1. TaSi2 (space group P6_222), vacancy-assisted antimony migration, on the Si sublattice, in a pair with one Si vacancy: DFT-r2SCAN Bader charge of Sb (in the lowest state) -0.41 e, magnetic moment of Sb (in the lowest state) 0 μB, relaxation volume (in the lowest state) 7.1 Å³, shortest Sb-Ta distance (in the lowest state) 2.65 Å, shortest Sb-Si distance (in the lowest state) 2.69 Å
2. NbN (space group P-6m2), vacancy-assisted antimony migration, on the Nb sublattice, in a pair with one Nb vacancy: DFT-r2SCAN Bader charge of Sb (in the lowest state) 1.13 e, magnetic moment of Sb (in the lowest state) 0 μB, relaxation volume (in the lowest state) 0.8 Å³, shortest Sb-N distance (in the lowest state) 2.20 Å